{"compound": "monoclinic Cu1 O6 Ru1 Te1", "space_group": "#15", "system": "T = 600 K", "method": "r2SCAN", "median mean free path Λ of thermal energy carriers [nm]": 9.2, "median v_g (heat carriers) [km s⁻¹]": 3.1, "median relaxation time of heat-carrying phonons [ps]": 2.6}